KGdO2 (R-3m): calculated and measured properties

Density. Calculations give 5.807 g/cm³ with PBEsol, 5.78 g/cm³ with r2SCAN+rVV10, 5.7 g/cm³ with r²SCAN, 5.57 g/cm³ with PBE and 5.67 g/cm³ with HSE06. Experiment gives 5.65 g/cm³ (α-NaFeO2 type, powder, directly measured, not X-ray density) and 5.73 g/cm³ (α-NaFeO2 type, X-ray density).

Lattice constant a. Calculations give 3.497 Å with PBEsol. Measurements give 3.51 Å (α-NaFeO2 type, X-ray powder diffraction).

Lattice constant c. Calculations give 18.5 Å with PBEsol. Measurements give 18.62 Å (α-NaFeO2 type, X-ray powder diffraction).